Computed values

We ran HSE on B_i diffusion in hexagonal germanium(IV) oxide (path: the lowest for long-range travel, charge +1) (remark: not checked against measurements) and found that its migration barrier is 2.90 eV, its migration volume (positive if pressure raises the barrier) is -3.7 Å³, its slope of the migration barrier with tensile biaxial strain in the (001) plane is 60 meV/%, its slope of the migration barrier with tensile strain under uniaxial stress along [100] (minimum over orientations) is -1 meV/% and its slope of the migration barrier with tensile strain under uniaxial stress along [100] (maximum over orientations) is 49 meV/%. When wurtzite Al0.75Sc0.25N with 8.33% Y on the cation sublattice ((0001) monodomain film, in-plane biaxial strain 0%, a single quasi-random Al32Sc12Y4N48 configuration) is calculated with LDA (remark: not checked against measurements), the elastic constant C11 is 290 GPa, the elastic constant C12 is 156 GPa, the elastic constant C13 is 135 GPa, the elastic constant C33 is 208 GPa and the elastic constant C44 is 94 GPa. We ran r2SCAN ΔSCF on HSE06 geometries on a Si atom (bonded to 3 O at 1.63 to 1.64 Å and 1 N at 1.75 Å; 2.5 Å into the amorphous SiO2 from the interface at the Si face (0001) of 4H-SiC) in a stack of nitrided SiO2 film on the polar 4H-SiC surfaces (remark: atoms' shifts narrowly missed their lab check; one small model of the interface; the frozen core made Si's shifts 12% too large in test molecules; includes this model's interface dipole) and found that its core-level Si 2p binding-energy shift (relative to the mean line inside the 4H-SiC) is 2.25 eV. We ran RPBE-D3//r2SCAN+rVV10 on OH adsorbed on diamond(100)-(2×1), with one H on each dimer atom (coverage 0.99 per nm², reacted: OH2 (with H from the surface, unbound)) (remark: not checked against measurements) and found that its reactive adsorption energy from the gas (negative if exothermic) is -0.98 eV. When the reaction CH2C* → CH2* + C* on Al/Sc-terminated Al3Sc(111) is calculated with r2SCAN+rVV10//rev-vdW-DF2 (remark: the same calculation in rev-vdW-DF2 missed its lab check), the activation barrier from the adsorbed reactant is 1.67 eV. When threefold-coordinated Si atom bonded to two N and one O, close to the Si2N2O/Si(001) interface (3.4 Å into the amorphous Si2N2O from interface 2, total charge 0, reaction: Si-H + NH3 → Si-NH2 + H2) is calculated with r²SCAN (remark: one path at one site in one model; the bonds that change differ from those named; only H's modes are counted; not checked against measurements), the zero-point correction to the forward barrier (with hydrogen) is -0.187 eV, the zero-point correction to the forward barrier (with deuterium) is -0.132 eV, the zero-point correction to the reverse barrier (with hydrogen) is -0.029 eV, the zero-point correction to the reverse barrier (with deuterium) is -0.021 eV, the zero-point correction to the reaction energy (with hydrogen) is -0.157 eV and the zero-point correction to the reaction energy (with deuterium) is -0.111 eV. We ran DD-r2SCAN on a monovacancy in diamond cubic elemental silicon in No. 227 (spin state with total moment 0 μB for defect charge +2 and 1 μB for defect charge +1) (remark: may be wrong, to judge by measurements) and found that its transition level above valence band (+2/+1) is 0.03 eV and its transition level below conduction band (+2/+1) is 1.12 eV. We ran r2SCAN+rVV10 on antipolar orthorhombic (Pbca) ZrO2 with Ni on 3.12% of the cation sites and compensating vacancies on 1.56% of the O sites (stress-free, one quasi-random Zr31NiO63 cell) and found that its effective coordination number of Ni is 5.1, its mean bond length of Ni is 2.079 Å, its effective coordination number of Zr is 6.8, its mean bond length of Zr is 2.146 Å, its effective coordination number of O is 3.4 and its mean bond length of O is 2.143 Å. We ran r²SCAN on Ge on a lattice site in copper in No. 225 and found that its relaxation volume (216-site supercell) is 3.6 Å³, its distance from the defect atom to the nearest Cu atom is 2.55 Å and its Bader charge of the Ge defect atom is -0.04 e. We ran harmonic transition-state theory on optB88-vdW//rev-vdW-DF2 on the reaction Ru(CH3CH)Cp(CO)2* → RuCp(CO)2* + CH3CH* on Ru(0001) (remark: the same calculation in rev-vdW-DF2 missed its lab check on barriers; the barrier may be too low, as DFT didn't follow the whole path) and found that its log10 of the forward rate constant in s⁻¹ (200 °C) is 12.4, its log10 of the forward rate constant in s⁻¹ (300 °C) is 12.5, its log10 of the forward rate constant in s⁻¹ (400 °C) is 12.6 and its log10 of the backward rate constant in s⁻¹ (300 °C, per site at unit coverages) is 2.9. When the reaction Ni(PF3)2* + 2 Cl* → Ni vacancy + NiCl2(PF3)2(g) at a top Ni atom (originally bonded to 5 Cl) on (10-14) NiCl2 (cell area 1.44 nm²) is calculated with r2SCAN+rVV10 (remark: not checked against measurements; another spin state is close in energy), the desorption energy of the etch product is 1.98 eV. We ran LDA on r-TiO2 (rutile phase) ((101) film commensurately strained to RuO2, P21/c symmetry, axes in the ideal rutile setting, single-domain response at constant strain and 0 K) (remark: the same calculation in r2SCAN+rVV10 missed its lab check; functionals disagree over twofold along one direction; undoped rutile TiO2 comes out much too soft) and found that its lowest principal static permittivity is 125, its middle principal static permittivity is 171 and its highest principal static permittivity is 253. When Al on Hf's site next to a vacancy of O in monoclinic HfO2 in P21/c (charge 0, spin 1/2, on the O site with 3 Hf at a mean 2.08 Å, about C1 symmetry, nucleus: Hf with 7 O at 2.05 to 2.25 Å, 3.38 Å from the atom with the most spin) is calculated with r2SCAN on HSE06 geometries, the net spin on the atom (in its Voronoi cell) is 0.007 electrons. We ran r2SCAN-D4//ωB97X-D3(BJ) on the gas-phase ion-pair formation e⁻ + SiH2(OSiMe3) → SiH(OSiMe3)⁺ + H⁻ + e⁻ (remark: not checked against measurements) and found that its thermochemical threshold energy at 0 K is 9.68 eV. We ran r2SCAN on r2SCAN+rVV10 geometries on an F atom (bonded to Al and 2 Ru of the surface) of reacted SF4 (split into FS (on Ru), F (on Al) and 2 × F (on Al and Ru)) on bare RuAl(110) (coverage 1.00 per nm²) (remark: other products may be lower) and found that its Bader charge of F (ground state) is -0.80 e, its Bader charge of F (with the core hole, counting its charge) is -0.09 e and its adsorbate's gain of Bader electrons with the core hole (which overstates the charge transfer) is 0.38. When Al(CH3)Cl2* dissociation into AlCl2* and CH3* on the Al/Ir-terminated IrAl(110) surface is calculated with optB88-vdW//rev-vdW-DF2 (remark: this method puts whole depositions too far uphill), the reaction energy (each species adsorbed separately) is -0.14 eV. We ran GGA-PBEsol on the band of the Si-O stretch of OH bonded to Si (mixed with the motion of the slab's own bonds; 2 modes per cell) at the reacting site before the step Hf-O-H* + SiCl4 → Hf-O-SiCl3* + HCl (earlier: HfCl4 binds at O-H and loses Cl as HCl, then H2O replaces the grafted group's Cl with OH, releasing HCl (three times)) on α-cristobalite SiO2(101) surface with 4.9 single silanol groups per nm² (simulation cell of 1.6 nm²) (remark: not checked against measurements) and found that its infrared intensity (per cell, field normal to the surface) is 67 km/mol. When a missing N atom next to Si on the N site in β-trisilicon tetranitride (N sites: CN = 3 to Si, d_avg = 1.73 Å, and CN = 3 to Si, d_avg = 1.74 Å, M = 1 μB (q = +1), 0 μB (q = 0), metastable at q = 0) is calculated with HISS (remark: such values missed their lab check), the emission width at 0 K (electron capture at charge +1) is 0.61 eV and the emission width at 0 K (hole capture at charge 0) is 0.61 eV. When the 56°-misoriented asymmetric (-1 1 -10)/(1 0 1) grain boundary in C11b-phase WSi2 is calculated with PBEsol with spin–orbit coupling + Landauer transport (remark: the same calculation in r2SCAN missed its lab check on pure metals' clean boundaries; a lower structure may exist; sensitive to the cell, as the crystal has few channels), the specific resistance is 13.7 fΩ m², the mean electron reflection probability (incident from the (-1 1 -10) grain) is 69.0 %, the mean electron reflection probability (incident from the (1 0 1) grain) is 67.1 % and the Landauer conductance per area is 0.04961 ×10¹⁵ S/m². We ran RPBE//r2SCAN+rVV10 on the etch step (*Ge)(*GeH)(*Si)Si(OH) + H2O(g) → (*Ge)(*Si)Si(OH)2 + *GeH2 (H2O breaking the Si-Ge dimer bond) on Si0.5Ge0.5(100) surface with OH on the Si atom and H on the Ge atom of every dimer, on alternating sides of the dimer row (reacting Si initially bonded to O (1.66 Å), Si (2.36 Å), Ge (2.40 Å) and Ge (2.46 Å), breaking the 2.46 Å bond, cell area 1.22 nm²) (remark: r2SCAN+rVV10 missed its lab check on barriers; one random arrangement of the alloy) and found that its activation barrier (from the adsorbed state) is 1.51 eV, its transition-state energy (relative to the separated reactants) is 1.26 eV and its reverse barrier is 1.59 eV. We ran PBEsol ΔSCF on r2SCAN+rVV10 geometries on a surface O atom (bonded to 3 Zr, and to Hf of the adsorbate; 0.3 Å below the adsorbate-free surface's top heavy atom) beside the adsorbed product of the step HfCl3* → HfCl2* + Cl* (earlier: HfCl4 dissociates at its bond to Cl) on bare monoclinic ZrO2(-111) (coverage 0.75 per nm²) (remark: its lab check passed, but had no case like this; the product may have lower forms) and found that its core-level O 1s binding energy (from the vacuum level of the adsorbate-free surface, calibrated to one measured line) is 535.74 eV and its core-level O 1s binding-energy shift (relative to the substrate's own line) is 0.40 eV. We ran r2SCAN+rVV10//rev-vdW-DF2 on the formation of SiI3* and Me-amd* from SiI3N(C(CH3)(NCH3))(CH3)* on the Si-terminated (011) facet of RhSi in the MnP structure (indexed with b < a < c) (Me-amd: N,N'-dimethylacetamidinate) (remark: the same calculation in rev-vdW-DF2 missed its lab check; a lower, chelated state may have been missed; only an estimate, as no saddle converged; a reactant or product has no intact minimum; further bonds break past the saddle) and found that its activation barrier from the adsorbed reactant is 0.77 eV. We ran r²SCAN on a Zn atom (bonded to 3 O; 3.54 Å from the defect) at an O vacancy (charge 0; the missing O was bonded to 2 Ga and 1 Zn; nearest metals Ga at 1.3 Å, Zn at 1.9 Å, Ga at 2.5 Å, Ga at 3.1 Å and Zn at 3.4 Å) in InGaZnO4 in the amorphous phase (remark: such values missed their lab check; a learned potential made the glass) and found that its quadrupole coupling C_Q of ⁶⁷Zn is 52.3 MHz and its field-gradient asymmetry η is 0.23. We ran HSE on B on Si's site in Si2N2O in Cmc21 (charge +1, spin 1, about C1 symmetry) and found that its net spin on all the B atoms is -0.02 electrons, its net spin on all the N atoms is 1.86 electrons, its net spin on all the O atoms is 0.17 electrons and its net spin on all the Si atoms is -0.01 electrons.